{"formula": "Pd6Ag5Bi", "sg": "Cmmm", "case": "(010) face, t_film = 18.7 Å", "xc": "r2SCAN+rVV10", "electronic DOS in a window of about ±0.2 eV centered on the Fermi energy [states/eV per atom]": 0.293}
{"formula": "Y2PdGa", "sg": "P4/mmm", "case": "(110) surface, 9.9 Å film", "xc": "DFT-HSE06", "remark": "doubtful", "electronic DOS in a window of about ±0.2 eV centered on the Fermi energy [states/eV per atom]": 0.482}
{"formula": "Pd2Ni2Zn3", "sg": "R-3m", "case": "(110) face, t_film = 10.5 Å", "xc": "mBEEF", "electronic DOS in a window of about ±0.2 eV centered on the Fermi energy [states/eV per atom]": 0.463}
{"formula": "BaSr3Zn2", "sg": "P4mm", "case": "(110) surface, 11.1 Å film", "xc": "HISS", "remark": "doubtful", "electronic DOS in a window of about ±0.2 eV centered on the Fermi energy [states/eV per atom]": 0.945}